Computed values

When the (001) surface of rutile VO2 (7.0-Å-thick slab) is calculated with AM05 (remark: doubtful: it includes the strain energy of another functional's geometry), the surface energy per unit area is 1.3 J/m^2.

We ran PBEsol on ordered GaP0.25As0.75 in Pmm2, #25 and found that its lattice parameter along the a axis is 3.966 Å, its unit cell dimension b is 7.934 Å and its c-axis lattice parameter is 5.591 Å.